At the r2SCAN level, CsNa₂LaCl₆ (#146) shows a lowest optical phonon at the zone centre (negative if imaginary) of 41.68 cm⁻¹, a mean electronic relative permittivity of 2.567, a long-wavelength refractive index (mean over directions) of 1.602 and a birefringence (extraordinary less ordinary index) of -0.014.

At the HSE06 level, Sc₃As₂S (#164) (+3.6% isotropic strain within the (0001) plane) shows a lowest optical phonon at the zone centre (negative if imaginary) of 110.2 cm⁻¹.

According to HSE06, Ta₃WCo₂ (#42) has a lowest optical phonon at the zone centre (negative if imaginary) of 83.40 cm⁻¹.

According to PET-OMAD-S (machine-learned potential), beta-diniobium carbide has a lowest optical phonon at the zone centre (negative if imaginary) of 105.4 cm⁻¹.